crystal & symmetry & system & method & electron affinity [eV] \\
\hline
rhombohedral ordered In₀.₂₅Al₀.₇₅P₀.₅As₀.₅ & R3m & (112̄0) facet, d_slab = 10.0 Å & vdW-DF-cx & 4.5 \\